First-principles data

Task: estimate the DFT (LDA) result for ordered Sn₀.₂₅Si₀.₂₅Ge₀.₅ [P4̄m2, #115].
Answer: shear modulus (Hill average) 46.88 GPa, Young's modulus (Hill average) 114.6 GPa and energy of mixing from SnGe and SiGe in the F-43m structure 39.51 meV/atom